Calculated properties

Within DFT-PBEsol, F2NbO4Ta [Imm2, No. 44] is found to have a TaO2F–NbO2F mixing energy (Imma endmembers as reference) of -2.086 meV/atom.